{"compound": "Ta₄W", "space_group": "I4/m, #87", "system": "(100) face, 7.3 Å thick film", "method": "HSE", "electronic density of states near the Fermi level (within about 0.2 eV) [states/eV per atom]": 0.676}
{"compound": "IrSn₂", "space_group": "Fm3̄m, #225", "method": "BEEF-vdW", "electronic density of states near the Fermi level (within about 0.4 eV) [states/eV per atom]": 0.445}